Computed values

Pd<sub>5</sub>Al<sub>2</sub>Si [Pbam] was studied in r2SCAN, harmonic, where its minimum optical phonon frequency at q = 0 (r2SCAN, imaginary given as negative) equals 50 cm^-1, its r2SCAN maximum zone-center phonon frequency without the nonanalytic correction equals 366 cm^-1, its lowest phonon frequency at cell-doubling wave vectors from r2SCAN (negative values denote imaginary modes) equals -23 cm^-1, its r2SCAN imaginary soft-mode frequency (most negative value, 0 if none) equals -23 cm^-1 and its highest r2SCAN phonon frequency equals 371 cm^-1.

stannite Cu<sub>2</sub>CdSiTe<sub>4</sub> [I-42m] was studied in r2SCAN+rVV10, harmonic, where its minimum optical phonon frequency at q = 0 (r2SCAN, imaginary given as negative) equals 42 cm^-1, its r2SCAN maximum zone-center phonon frequency without the nonanalytic correction equals 356 cm^-1, its lowest phonon frequency at cell-doubling wave vectors from r2SCAN (negative values denote imaginary modes) equals 36 cm^-1, its r2SCAN imaginary soft-mode frequency (most negative value, 0 if none) equals 0 cm^-1, its highest r2SCAN phonon frequency equals 363 cm^-1 and its avg. phonon freq. (DFT, r2SCAN) equals 141 cm^-1.

Within r2SCAN+rVV10, harmonic, Sc<sub>6</sub>Se<sub>5</sub> [C2/m] is found to have a minimum optical phonon frequency at q = 0 (r2SCAN, imaginary given as negative) of 73 cm^-1, a r2SCAN maximum zone-center phonon frequency without the nonanalytic correction of 276 cm^-1, a lowest phonon frequency at cell-doubling wave vectors from r2SCAN (negative values denote imaginary modes) of 56 cm^-1, a r2SCAN imaginary soft-mode frequency (most negative value, 0 if none) of 0 cm^-1, a highest r2SCAN phonon frequency of 276 cm^-1 and an avg. phonon freq. (DFT, r2SCAN) of 173 cm^-1.

BaIn<sub>2</sub>Te<sub>4</sub> [Cccm] was studied in r2SCAN, harmonic, where its minimum optical phonon frequency at q = 0 (r2SCAN, imaginary given as negative) equals 30 cm^-1, its r2SCAN maximum zone-center phonon frequency without the nonanalytic correction equals 193 cm^-1, its lowest phonon frequency at cell-doubling wave vectors from r2SCAN (negative values denote imaginary modes) equals 18 cm^-1, its r2SCAN imaginary soft-mode frequency (most negative value, 0 if none) equals 0 cm^-1, its highest r2SCAN phonon frequency equals 193 cm^-1 and its avg. phonon freq. (DFT, r2SCAN) equals 95 cm^-1.

Within r2SCAN, harmonic, Y<sub>3</sub>Zr<sub>2</sub>N<sub>4</sub> [C2/m] is found to have a minimum optical phonon frequency at q = 0 (r2SCAN, imaginary given as negative) of 140 cm^-1, a r2SCAN maximum zone-center phonon frequency without the nonanalytic correction of 527 cm^-1, a lowest phonon frequency at cell-doubling wave vectors from r2SCAN (negative values denote imaginary modes) of 79 cm^-1, a r2SCAN imaginary soft-mode frequency (most negative value, 0 if none) of 0 cm^-1, a highest r2SCAN phonon frequency of 530 cm^-1 and an avg. phonon freq. (DFT, r2SCAN) of 293 cm^-1.

Within r2SCAN+rVV10, harmonic, Ag<sub>2</sub>CdGeSe<sub>4</sub> [I-4] is found to have a minimum optical phonon frequency at q = 0 (r2SCAN, imaginary given as negative) of 3 cm^-1, a r2SCAN maximum zone-center phonon frequency without the nonanalytic correction of 262 cm^-1, a lowest phonon frequency at cell-doubling wave vectors from r2SCAN (negative values denote imaginary modes) of 16 cm^-1, a r2SCAN imaginary soft-mode frequency (most negative value, 0 if none) of 0 cm^-1, a highest r2SCAN phonon frequency of 275 cm^-1 and an avg. phonon freq. (DFT, r2SCAN) of 129 cm^-1.

Within r2SCAN, harmonic, YPt<sub>2</sub>Zn<sub>3</sub> [P6/mmm] is found to have a minimum optical phonon frequency at q = 0 (r2SCAN, imaginary given as negative) of 79 cm^-1, a r2SCAN maximum zone-center phonon frequency without the nonanalytic correction of 256 cm^-1, a lowest phonon frequency at cell-doubling wave vectors from r2SCAN (negative values denote imaginary modes) of 56 cm^-1, a r2SCAN imaginary soft-mode frequency (most negative value, 0 if none) of 0 cm^-1, a highest r2SCAN phonon frequency of 260 cm^-1 and an avg. phonon freq. (DFT, r2SCAN) of 131 cm^-1.

Within r2SCAN, harmonic, Sr2PtTiO6 [I4/m] is found to have a minimum optical phonon frequency at q = 0 (r2SCAN, imaginary given as negative) of -29 cm^-1, a r2SCAN maximum zone-center phonon frequency without the nonanalytic correction of 806 cm^-1, a lowest phonon frequency at cell-doubling wave vectors from r2SCAN (negative values denote imaginary modes) of -26 cm^-1, a r2SCAN imaginary soft-mode frequency (most negative value, 0 if none) of -29 cm^-1 and a highest r2SCAN phonon frequency of 831 cm^-1.

ThCu<sub>2</sub>Ge<sub>2</sub> [I4/mmm] was studied in r2SCAN, harmonic, where its minimum optical phonon frequency at q = 0 (r2SCAN, imaginary given as negative) equals -47 cm^-1, its r2SCAN maximum zone-center phonon frequency without the nonanalytic correction equals 247 cm^-1, its lowest phonon frequency at cell-doubling wave vectors from r2SCAN (negative values denote imaginary modes) equals 15 cm^-1, its r2SCAN imaginary soft-mode frequency (most negative value, 0 if none) equals -47 cm^-1 and its highest r2SCAN phonon frequency equals 251 cm^-1.

Within r2SCAN, harmonic, ZnSc<sub>4</sub>N<sub>3</sub> [P6<sub>3</sub>/mmc] is found to have a minimum optical phonon frequency at q = 0 (r2SCAN, imaginary given as negative) of 34 cm^-1, a r2SCAN maximum zone-center phonon frequency without the nonanalytic correction of 599 cm^-1, a lowest phonon frequency at cell-doubling wave vectors from r2SCAN (negative values denote imaginary modes) of 22 cm^-1, a r2SCAN imaginary soft-mode frequency (most negative value, 0 if none) of 0 cm^-1, a highest r2SCAN phonon frequency of 606 cm^-1 and an avg. phonon freq. (DFT, r2SCAN) of 321 cm^-1.

Within r2SCAN+rVV10, harmonic, Hf<sub>4</sub>BN<sub>3</sub> [Pm-3m] is found to have a minimum optical phonon frequency at q = 0 (r2SCAN, imaginary given as negative) of 150 cm^-1, a r2SCAN maximum zone-center phonon frequency without the nonanalytic correction of 627 cm^-1, a lowest phonon frequency at cell-doubling wave vectors from r2SCAN (negative values denote imaginary modes) of 83 cm^-1, a r2SCAN imaginary soft-mode frequency (most negative value, 0 if none) of 0 cm^-1, a highest r2SCAN phonon frequency of 702 cm^-1 and an avg. phonon freq. (DFT, r2SCAN) of 336 cm^-1.

Within r2SCAN, harmonic, Ag<sub>4</sub>Cd<sub>3</sub>Al [P4/mmm] is found to have a minimum optical phonon frequency at q = 0 (r2SCAN, imaginary given as negative) of 45 cm^-1, a r2SCAN maximum zone-center phonon frequency without the nonanalytic correction of 232 cm^-1, a lowest phonon frequency at cell-doubling wave vectors from r2SCAN (negative values denote imaginary modes) of 25 cm^-1, a r2SCAN imaginary soft-mode frequency (most negative value, 0 if none) of 0 cm^-1, a highest r2SCAN phonon frequency of 271 cm^-1 and an avg. phonon freq. (DFT, r2SCAN) of 108 cm^-1.

Ti<sub>3</sub>SiN<sub>2</sub> [P6<sub>3</sub>/mmc] was studied in r2SCAN, harmonic, where its minimum optical phonon frequency at q = 0 (r2SCAN, imaginary given as negative) equals 93 cm^-1, its r2SCAN maximum zone-center phonon frequency without the nonanalytic correction equals 593 cm^-1, its lowest phonon frequency at cell-doubling wave vectors from r2SCAN (negative values denote imaginary modes) equals 54 cm^-1, its r2SCAN imaginary soft-mode frequency (most negative value, 0 if none) equals 0 cm^-1, its highest r2SCAN phonon frequency equals 606 cm^-1 and its avg. phonon freq. (DFT, r2SCAN) equals 361 cm^-1.

Within r2SCAN, harmonic, MnTi<sub>15</sub>S<sub>32</sub> [R-3m] is found to have a minimum optical phonon frequency at q = 0 (r2SCAN, imaginary given as negative) of -57 cm^-1, a r2SCAN maximum zone-center phonon frequency without the nonanalytic correction of 381 cm^-1, a lowest phonon frequency at cell-doubling wave vectors from r2SCAN (negative values denote imaginary modes) of 38 cm^-1, a r2SCAN imaginary soft-mode frequency (most negative value, 0 if none) of -57 cm^-1 and a highest r2SCAN phonon frequency of 388 cm^-1.

LiPdBi [I4mm] was studied in r2SCAN, harmonic, where its minimum optical phonon frequency at q = 0 (r2SCAN, imaginary given as negative) equals 97 cm^-1, its r2SCAN maximum zone-center phonon frequency without the nonanalytic correction equals 387 cm^-1, its lowest phonon frequency at cell-doubling wave vectors from r2SCAN (negative values denote imaginary modes) equals 15 cm^-1, its r2SCAN imaginary soft-mode frequency (most negative value, 0 if none) equals 0 cm^-1, its highest r2SCAN phonon frequency equals 391 cm^-1 and its avg. phonon freq. (DFT, r2SCAN) equals 147 cm^-1.

Within r2SCAN, harmonic, SrPbGeO<sub>4</sub> [P2<sub>1</sub>2<sub>1</sub>2<sub>1</sub>] is found to have a minimum optical phonon frequency at q = 0 (r2SCAN, imaginary given as negative) of 46 cm^-1, a r2SCAN maximum zone-center phonon frequency without the nonanalytic correction of 790 cm^-1, a lowest phonon frequency at cell-doubling wave vectors from r2SCAN (negative values denote imaginary modes) of 37 cm^-1, a r2SCAN imaginary soft-mode frequency (most negative value, 0 if none) of 0 cm^-1, a highest r2SCAN phonon frequency of 799 cm^-1 and an avg. phonon freq. (DFT, r2SCAN) of 305 cm^-1.

Within r2SCAN, harmonic, Ta<sub>3</sub>Ni<sub>2</sub> [I4/mmm] is found to have a minimum optical phonon frequency at q = 0 (r2SCAN, imaginary given as negative) of 103 cm^-1, a r2SCAN maximum zone-center phonon frequency without the nonanalytic correction of 222 cm^-1, a lowest phonon frequency at cell-doubling wave vectors from r2SCAN (negative values denote imaginary modes) of 49 cm^-1, a r2SCAN imaginary soft-mode frequency (most negative value, 0 if none) of 0 cm^-1, a highest r2SCAN phonon frequency of 233 cm^-1 and an avg. phonon freq. (DFT, r2SCAN) of 148 cm^-1.

Within r2SCAN+rVV10, harmonic, Bi2InTe4 [R-3m] is found to have a minimum optical phonon frequency at q = 0 (r2SCAN, imaginary given as negative) of 28 cm^-1, a r2SCAN maximum zone-center phonon frequency without the nonanalytic correction of 140 cm^-1, a lowest phonon frequency at cell-doubling wave vectors from r2SCAN (negative values denote imaginary modes) of 14 cm^-1, a r2SCAN imaginary soft-mode frequency (most negative value, 0 if none) of 0 cm^-1, a highest r2SCAN phonon frequency of 140 cm^-1 and an avg. phonon freq. (DFT, r2SCAN) of 79 cm^-1.

Within r2SCAN, harmonic, platinum(II) sulfide [P4<sub>2</sub>/m] is found to have a minimum optical phonon frequency at q = 0 (r2SCAN, imaginary given as negative) of 79 cm^-1, a r2SCAN maximum zone-center phonon frequency without the nonanalytic correction of 443 cm^-1, a lowest phonon frequency at cell-doubling wave vectors from r2SCAN (negative values denote imaginary modes) of 45 cm^-1, a r2SCAN imaginary soft-mode frequency (most negative value, 0 if none) of 0 cm^-1, a highest r2SCAN phonon frequency of 443 cm^-1 and an avg. phonon freq. (DFT, r2SCAN) of 244 cm^-1.

ZrTi4N6 [C2/m] was studied in r2SCAN, harmonic, where its minimum optical phonon frequency at q = 0 (r2SCAN, imaginary given as negative) equals 108 cm^-1, its r2SCAN maximum zone-center phonon frequency without the nonanalytic correction equals 691 cm^-1, its lowest phonon frequency at cell-doubling wave vectors from r2SCAN (negative values denote imaginary modes) equals 84 cm^-1, its r2SCAN imaginary soft-mode frequency (most negative value, 0 if none) equals 0 cm^-1, its highest r2SCAN phonon frequency equals 691 cm^-1 and its avg. phonon freq. (DFT, r2SCAN) equals 385 cm^-1.

ScCo [Pm-3m] was studied in r2SCAN, harmonic, where its minimum optical phonon frequency at q = 0 (r2SCAN, imaginary given as negative) equals 220 cm^-1, its r2SCAN maximum zone-center phonon frequency without the nonanalytic correction equals 229 cm^-1, its lowest phonon frequency at cell-doubling wave vectors from r2SCAN (negative values denote imaginary modes) equals 143 cm^-1, its r2SCAN imaginary soft-mode frequency (most negative value, 0 if none) equals 0 cm^-1, its highest r2SCAN phonon frequency equals 314 cm^-1 and its avg. phonon freq. (DFT, r2SCAN) equals 193 cm^-1.

Sr3ZnTa2O9 [P-3m1] was studied in r2SCAN, harmonic, where its minimum optical phonon frequency at q = 0 (r2SCAN, imaginary given as negative) equals -70 cm^-1, its r2SCAN maximum zone-center phonon frequency without the nonanalytic correction equals 875 cm^-1, its lowest phonon frequency at cell-doubling wave vectors from r2SCAN (negative values denote imaginary modes) equals -142 cm^-1, its r2SCAN imaginary soft-mode frequency (most negative value, 0 if none) equals -142 cm^-1 and its highest r2SCAN phonon frequency equals 885 cm^-1.

ScAgSn [P-62m] was studied in r2SCAN, harmonic, where its minimum optical phonon frequency at q = 0 (r2SCAN, imaginary given as negative) equals 48 cm^-1, its r2SCAN maximum zone-center phonon frequency without the nonanalytic correction equals 213 cm^-1, its lowest phonon frequency at cell-doubling wave vectors from r2SCAN (negative values denote imaginary modes) equals 16 cm^-1, its r2SCAN imaginary soft-mode frequency (most negative value, 0 if none) equals 0 cm^-1, its highest r2SCAN phonon frequency equals 213 cm^-1 and its avg. phonon freq. (DFT, r2SCAN) equals 132 cm^-1.

Ir2Ge5 [C2/c] was studied in r2SCAN, harmonic, where its minimum optical phonon frequency at q = 0 (r2SCAN, imaginary given as negative) equals 67 cm^-1, its r2SCAN maximum zone-center phonon frequency without the nonanalytic correction equals 269 cm^-1, its lowest phonon frequency at cell-doubling wave vectors from r2SCAN (negative values denote imaginary modes) equals 40 cm^-1, its r2SCAN imaginary soft-mode frequency (most negative value, 0 if none) equals 0 cm^-1, its highest r2SCAN phonon frequency equals 272 cm^-1 and its avg. phonon freq. (DFT, r2SCAN) equals 156 cm^-1.

Zr<sub>2</sub>V<sub>2</sub>C<sub>3</sub> [C2/m] was studied in r2SCAN, harmonic, where its minimum optical phonon frequency at q = 0 (r2SCAN, imaginary given as negative) equals 182 cm^-1, its r2SCAN maximum zone-center phonon frequency without the nonanalytic correction equals 693 cm^-1, its lowest phonon frequency at cell-doubling wave vectors from r2SCAN (negative values denote imaginary modes) equals 97 cm^-1, its r2SCAN imaginary soft-mode frequency (most negative value, 0 if none) equals 0 cm^-1, its highest r2SCAN phonon frequency equals 697 cm^-1 and its avg. phonon freq. (DFT, r2SCAN) equals 394 cm^-1.

Within r2SCAN+rVV10, harmonic, KZnAs [P4/nmm] is found to have a minimum optical phonon frequency at q = 0 (r2SCAN, imaginary given as negative) of 67 cm^-1, a r2SCAN maximum zone-center phonon frequency without the nonanalytic correction of 220 cm^-1, a lowest phonon frequency at cell-doubling wave vectors from r2SCAN (negative values denote imaginary modes) of 27 cm^-1, a r2SCAN imaginary soft-mode frequency (most negative value, 0 if none) of 0 cm^-1, a highest r2SCAN phonon frequency of 227 cm^-1 and an avg. phonon freq. (DFT, r2SCAN) of 131 cm^-1.

Within r2SCAN, harmonic, MgTa<sub>2</sub>N<sub>4</sub> [Cmcm] is found to have a minimum optical phonon frequency at q = 0 (r2SCAN, imaginary given as negative) of 22 cm^-1, a r2SCAN maximum zone-center phonon frequency without the nonanalytic correction of 869 cm^-1, a lowest phonon frequency at cell-doubling wave vectors from r2SCAN (negative values denote imaginary modes) of -31 cm^-1, a r2SCAN imaginary soft-mode frequency (most negative value, 0 if none) of -31 cm^-1 and a highest r2SCAN phonon frequency of 874 cm^-1.

Within r2SCAN+rVV10, harmonic, BiZr2O2 [I4/mmm] is found to have a minimum optical phonon frequency at q = 0 (r2SCAN, imaginary given as negative) of 115 cm^-1, a r2SCAN maximum zone-center phonon frequency without the nonanalytic correction of 530 cm^-1, a lowest phonon frequency at cell-doubling wave vectors from r2SCAN (negative values denote imaginary modes) of 70 cm^-1, a r2SCAN imaginary soft-mode frequency (most negative value, 0 if none) of 0 cm^-1, a highest r2SCAN phonon frequency of 544 cm^-1 and an avg. phonon freq. (DFT, r2SCAN) of 259 cm^-1.

silicon dicarbodiimide [Pn-3m] was studied in r2SCAN, harmonic, where its minimum optical phonon frequency at q = 0 (r2SCAN, imaginary given as negative) equals -65 cm^-1, its r2SCAN maximum zone-center phonon frequency without the nonanalytic correction equals 2460 cm^-1, its lowest phonon frequency at cell-doubling wave vectors from r2SCAN (negative values denote imaginary modes) equals -60 cm^-1, its r2SCAN imaginary soft-mode frequency (most negative value, 0 if none) equals -65 cm^-1 and its highest r2SCAN phonon frequency equals 2478 cm^-1.

La<sub>2</sub>TaN<sub>3</sub> [Immm] was studied in r2SCAN, harmonic, where its minimum optical phonon frequency at q = 0 (r2SCAN, imaginary given as negative) equals 100 cm^-1, its r2SCAN maximum zone-center phonon frequency without the nonanalytic correction equals 634 cm^-1, its lowest phonon frequency at cell-doubling wave vectors from r2SCAN (negative values denote imaginary modes) equals -42 cm^-1, its r2SCAN imaginary soft-mode frequency (most negative value, 0 if none) equals -42 cm^-1 and its highest r2SCAN phonon frequency equals 827 cm^-1.

Ti<sub>2</sub>ZnN [P6<sub>3</sub>/mmc] was studied in r2SCAN+rVV10, harmonic, where its minimum optical phonon frequency at q = 0 (r2SCAN, imaginary given as negative) equals 86 cm^-1, its r2SCAN maximum zone-center phonon frequency without the nonanalytic correction equals 621 cm^-1, its lowest phonon frequency at cell-doubling wave vectors from r2SCAN (negative values denote imaginary modes) equals 50 cm^-1, its r2SCAN imaginary soft-mode frequency (most negative value, 0 if none) equals 0 cm^-1, its highest r2SCAN phonon frequency equals 630 cm^-1 and its avg. phonon freq. (DFT, r2SCAN) equals 310 cm^-1.

Zn<sub>3</sub>BeS<sub>4</sub> [R3m] was studied in r2SCAN, harmonic, where its minimum optical phonon frequency at q = 0 (r2SCAN, imaginary given as negative) equals 61 cm^-1, its r2SCAN maximum zone-center phonon frequency without the nonanalytic correction equals 594 cm^-1, its lowest phonon frequency at cell-doubling wave vectors from r2SCAN (negative values denote imaginary modes) equals 38 cm^-1, its r2SCAN imaginary soft-mode frequency (most negative value, 0 if none) equals 0 cm^-1, its highest r2SCAN phonon frequency equals 621 cm^-1 and its avg. phonon freq. (DFT, r2SCAN) equals 252 cm^-1.